First-principles data

PBE+D3(BJ) predicts that WMo2ReS8 in P3m1, #156 ((0001) in-plane biaxial strain of -0.5%) has an a-axis length of 3.133 angstrom, a c-axis lattice parameter of 24.07 angstrom, a crystallographic density Dx of 6.641 g/cm3, an average nearest-neighbour interatomic distance of 2.398 angstrom, a shortest W nearest-neighbour distance of 2.404 angstrom and a maximum distance from W to its first-shell neighbors of 2.405 angstrom.